Q: What does LAK ΔSCF on r2SCAN geometries give for a Ga atom (with a share of the trapped electrons; neighbours O at 1.92, 1.93 and 2.00 Å; H at 1.96 Å; nearest metal Ga at 2.49 Å; 1.47 Å from the defect) at an O vacancy holding one H (charge -1; as H on metal; the missing O was bonded to 2 Ga and 1 Zn; nearest metals Ga at 1.5 Å, Ga at 1.5 Å, Zn at 2.0 Å, Zn at 3.8 Å and In at 3.8 Å) in amorphous InGaZnO4 (remark: not checked against measurements; a learned potential made the glass; metals trap two of the electrons, and in HSE06 such forms are almost never as stable as charge +1; without the cell's charged background, about 0.2 eV higher per unit of positive charge)?
A: The Ga 2p BE shift vs. mean Ga BE of the defect-free film is -0.38 eV.

Task: estimate the LAK ΔSCF on r2SCAN geometries result for a Ga atom (with a share of the trapped electrons; neighbours O at 1.86, 1.92 and 2.08 Å; nearest metal Zn at 2.40 Å; 2.67 Å from the defect) at an O vacancy holding one H (charge -1; as H on metal; the missing O was bonded to 3 In and 1 Ga; nearest metals In at 2.2 Å, In at 2.6 Å, Ga at 2.7 Å, In at 2.8 Å and In at 3.3 Å) in amorphous In-Ga-Zn oxide (In:Ga:Zn = 5:1:6) (remark: not checked against measurements; a learned potential made the glass; it may ionize in a larger cell; metals trap two of the electrons, and in HSE06 such forms are almost never as stable as charge +1; without the cell's charged background, about 0.2 eV higher per unit of positive charge).
Answer: Ga 2p BE shift vs. mean Ga BE of the defect-free film -0.84 eV

Q: What does PBEsol ΔSCF on HSE06 geometries give for a Ga atom (bonded to 4 O at 1.85 to 1.93 Å; 2.4 Å from the defect's centre; 1.2 Å into the amorphous In3GaZn2O8 from the interface) at an O vacancy (charge 0; 0.6 Å into the amorphous In3GaZn2O8 from the interface) in a stack of amorphous In<sub>3</sub>GaZn<sub>2</sub>O<sub>8</sub> with an amorphous Al<sub>2</sub>O<sub>3</sub> overlayer (remark: atoms' shifts narrowly missed their lab check; one small model of the interface)?
A: The Ga 2p binding energy shift relative to the average inside the defect-free amorphous In<sub>3</sub>GaZn<sub>2</sub>O<sub>8</sub> is 0.40 eV, the initial-state Ga 2p CLS vs. the mean line of the defect-free a-In<sub>3</sub>GaZn<sub>2</sub>O<sub>8</sub> interior is 0.53 eV and the final-state term in ΔE<sub>B</sub>(Ga 2p), taking the interior mean of the defect-free amorphous In<sub>3</sub>GaZn<sub>2</sub>O<sub>8</sub> as zero is -0.13 eV.

Task: estimate the LAK ΔSCF on r2SCAN geometries result for a Ga atom (with a share of the trapped electrons; neighbours O at 1.84, 1.85 and 1.95 Å; nearest metal Ga at 2.43 Å; 1.62 Å from the defect) at an O vacancy (charge 0; the missing O was bonded to 2 Ga and 2 Zn; nearest metals Ga at 1.6 Å, Ga at 1.8 Å, Zn at 2.5 Å, Zn at 2.6 Å and Zn at 2.8 Å) in amorphous Ga-Zn-O with Ga:Zn = 2:1 (remark: not checked against measurements; a learned potential made the glass).
Answer: Ga 2p BE shift vs. mean Ga BE of the defect-free film -0.69 eV

Task: estimate the PBEsol ΔSCF on HSE06 geometries result for a Ga atom (bonded to 1 O at 1.91 Å and 3 N at 1.93 to 1.97 Å; 3.5 Å from the defect's centre; 0.9 Å into the Al0.25Ga0.75N from the interface at the Ga face (0001) of Al0.25Ga0.75N) at interstitial H (charge +1; 0.7 Å into the amorphous Al2O3 from the interface at the Ga face (0001) of Al0.25Ga0.75N) in a stack of Al2O3 on Al0.25Ga0.75N(0001) (remark: atoms' shifts narrowly missed their lab check; one small model of the interface; the glass has partly ordered; a bond of the stack has broken).
Answer: Ga 2p CLS vs. the mean BE in the defect-free Al<sub>0.25</sub>Ga<sub>0.75</sub>N interior 0.76 eV, initial-state Ga 2p CLS vs. the mean line of the defect-free Al<sub>0.25</sub>Ga<sub>0.75</sub>N interior 0.52 eV and screening contribution to the Ga 2p core-level shift, referenced to the average inside the Al<sub>0.25</sub>Ga<sub>0.75</sub>N without the defect 0.24 eV

Task: estimate the HSE06 ΔSCF on r2SCAN geometries result for a Ga atom (with a share of the trapped electrons; neighbours O at 1.88, 1.88 and 1.99 Å; nearest metal Zn at 2.50 Å; 2.54 Å from the defect) at interstitial H (charge -1; as a hydroxyl; nearest metals Zn at 2.3 Å, Zn at 2.4 Å, Zn at 2.5 Å, Ga at 2.5 Å and Zn at 2.7 Å) in amorphous Ga-Zn oxide (Ga:Zn = 1:5) (remark: not checked against measurements; a learned potential made the glass; metals trap two of the electrons, and in HSE06 such forms are almost never as stable as charge +1; includes a lasting rearrangement of the glass; without the cell's charged background, about 0.2 eV higher per unit of positive charge).
Answer: Ga 2p BE shift vs. mean Ga BE of the defect-free film -0.23 eV

Q: What does HSE06 ΔSCF on r2SCAN geometries give for scandium incorporated on the gallium sublattice (Sc<sub>Ga</sub>) in CuAu-type In<sub>0.5</sub>Ga<sub>0.5</sub>As (In and Ga in alternate (001) planes (the real alloy is mostly random), charge 0, atom: Ga with 4 As at 2.45 to 2.48 Å, 4.2 Å from the defect) (remark: such values missed their lab check, which had only other elements; one k-point can split like atoms by about 0.3 eV)?
A: The change in gallium 2p binding energy from its perfect-crystal value is -0.02 eV.

Task: estimate the r2SCAN ΔSCF result for a Ga atom (with a share of the trapped electrons; neighbours O at 1.82, 1.87 and 1.94 Å; nearest metal In at 2.59 Å; 2.11 Å from the defect) at an O vacancy holding one H (charge -1; as H on metal; the missing O was bonded to 2 In, 1 Ga and 1 Zn; nearest metals Zn at 2.0 Å, Ga at 2.1 Å, In at 2.3 Å, In at 2.5 Å and In at 3.2 Å) in amorphous In-Ga-Zn oxide (In:Ga:Zn = 3:1:1) (remark: not checked against measurements; a learned potential made the glass; it may ionize in a larger cell; metals trap two of the electrons, and in HSE06 such forms are almost never as stable as charge +1; without the cell's charged background, about 0.2 eV higher per unit of positive charge).
Answer: Ga 2p BE shift vs. mean Ga BE of the defect-free film -0.92 eV

Q: What does r2SCAN ΔSCF give for a Ga atom (neighbours O at 1.86, 1.87, 1.96 and 2.18 Å; H at 1.55 Å; nearest metal Ga at 2.77 Å; 1.55 Å from the defect) at interstitial H (charge -1; as H on metal; nearest metals Ga at 1.6 Å, Ga at 2.1 Å, Ga at 2.5 Å, Ga at 3.0 Å and Ga at 3.7 Å) in amorphous Ga-Zn-O with Ga:Zn = 5:1 (remark: not checked against measurements; a learned potential made the glass; usually not the lowest form at this charge; includes a lasting rearrangement of the glass; without the cell's charged background, about 0.2 eV higher per unit of positive charge)?
A: The Ga 2p BE shift vs. mean Ga BE of the defect-free film is -0.44 eV.

Task: estimate the r2SCAN ΔSCF result for a Ga atom (neighbours O at 1.82, 1.85 and 1.86 Å; H at 1.67 Å; nearest metal Zn at 2.94 Å; 1.67 Å from the defect) at an O vacancy holding one H (charge -1; as H on metal; the missing O was bonded to 1 Ga and 3 Zn; nearest metals Ga at 1.8 Å, Zn at 1.9 Å, Zn at 2.5 Å, Zn at 2.9 Å and Zn at 3.3 Å) in amorphous In-Ga-Zn oxide (In:Ga:Zn = 2:1:3) (remark: not checked against measurements; a learned potential made the glass; it may ionize in a larger cell; metals trap two of the electrons, and in HSE06 such forms are almost never as stable as charge +1; without the cell's charged background, about 0.2 eV higher per unit of positive charge).
Answer: Ga 2p BE shift vs. mean Ga BE of the defect-free film 0.12 eV

Task: estimate the LAK ΔSCF on r2SCAN geometries result for a Ga atom (neighbours O at 1.86, 1.88, 2.00 and 2.01 Å; H at 1.90 Å; nearest metal In at 3.17 Å; 1.9 Å from the defect) at an O vacancy holding one H (charge +1; as H on metal; the missing O was bonded to 2 In and 1 Ga; nearest metals Ga at 2.0 Å, In at 2.1 Å, In at 2.2 Å, In at 3.4 Å and In at 3.6 Å) in amorphous In-Ga-O with In:Ga = 2:1 (remark: not checked against measurements; a learned potential made the glass; includes a lasting rearrangement of the glass; without the cell's charged background, about 0.2 eV higher per unit of positive charge).
Answer: Ga 2p BE shift vs. mean Ga BE of the defect-free film 0.47 eV

Task: estimate the PBEsol ΔSCF on r2SCAN geometries result for an iridium interstitial defect (Ir<sub>i</sub>) in gallium(III) nitride (charge -1, atom: Ga with 2 N at 1.86 to 1.90 Å and 1 Ir at 2.19 Å, 2.2 Å from the defect) (remark: such values missed their lab check, which had only other elements).
Answer: change in gallium 2p binding energy from its perfect-crystal value -0.40 eV

Q: What does HSE06 ΔSCF on r2SCAN geometries give for a Ga atom (with a share of the trapped electrons; neighbours O at 1.90, 1.91 and 1.94 Å; nearest metal Zn at 2.44 Å; 2.34 Å from the defect) at interstitial H (charge -1; as a hydroxyl; nearest metals Ga at 2.3 Å, Ga at 2.5 Å, Ga at 2.5 Å, Zn at 3.0 Å and Zn at 3.5 Å) in amorphous Ga-Zn-O with Ga:Zn = 1:2 (remark: not checked against measurements; a learned potential made the glass; metals trap two of the electrons, and in HSE06 such forms are almost never as stable as charge +1; without the cell's charged background, about 0.2 eV higher per unit of positive charge)?
A: The Ga 2p BE shift vs. mean Ga BE of the defect-free film is -0.85 eV.

Task: estimate the r2SCAN ΔSCF result for a Ga atom (neighbours O at 1.83, 1.84 and 1.85 Å; H at 1.62 Å; nearest metal Ga at 3.08 Å; 1.62 Å from the defect) at an O vacancy with one H 3.1 Å away (charge -1; as H on metal; the missing O was bonded to 2 Ga and 1 Zn; the metals nearest to the vacant site are In at 1.8 Å, Zn at 2.1 Å, Ga at 2.7 Å, In at 3.0 Å and Ga at 3.1 Å) in a-In–Ga–Zn–O with cation ratio In:Ga:Zn = 1:1:2 (remark: not checked against measurements; a learned potential made the glass; it may ionize in a larger cell; metals trap two of the electrons, and in HSE06 such forms are almost never as stable as charge +1; without the cell's charged background, about 0.2 eV higher per unit of positive charge).
Answer: Ga 2p BE shift vs. mean Ga BE of the defect-free film -0.18 eV

Q: What does r2SCAN ΔSCF give for a Ga atom (with a share of the trapped electrons; neighbours O at 1.87, 1.92 and 1.93 Å; nearest metal Ga at 2.50 Å; 1.6 Å from the defect) at an O vacancy with one H 2.2 Å away (charge -1; as H on metal; the missing O was bonded to 3 Ga; the metals nearest to the vacant site are Ga at 1.6 Å, Ga at 1.6 Å, Ga at 2.5 Å, Ga at 3.2 Å and Ga at 3.3 Å) in amorphous In-Ga-Zn oxide (In:Ga:Zn = 1:3:2) (remark: not checked against measurements; a learned potential made the glass; metals trap two of the electrons, and in HSE06 such forms are almost never as stable as charge +1; without the cell's charged background, about 0.2 eV higher per unit of positive charge)?
A: The Ga 2p BE shift vs. mean Ga BE of the defect-free film is 0.04 eV.

Task: estimate the r2SCAN ΔSCF result for the metal atom (of those within 4 Å) whose 1s level changes most at interstitial H (charge +1) in amorphous In-Ga-O with In:Ga = 3:1 (remark: not checked against measurements; a learned potential made the glass; without the cell's charged background, about 0.2 eV higher per unit of positive charge; some sites aren't minima in HSE06; some sites include a lasting rearrangement of the glass).
Answer: mean Ga 2p core-level binding-energy shift over 8 Ga sites (relative to the Ga mean in the defect-free film) 0.22 eV, lower end of the range of Ga 2p binding-energy shifts ΔE<sub>b</sub> at 8 Ga sites (zero at the Ga mean of the film without defects) -0.01 eV, maximum ΔE<sub>B</sub>(Ga 2p) over 8 Ga-occupied sites, referenced to the mean for Ga in the defect-free film 0.72 eV, ΔE<sub>B</sub>(Ga 2p) relative to the Ga average in the defect-free film (mean of the 4 sites coordinated to 4 O) 0.30 eV and ΔE<sub>B</sub>(Ga 2p) relative to the Ga average in the defect-free film (mean of the 3 sites coordinated to 5 O) 0.17 eV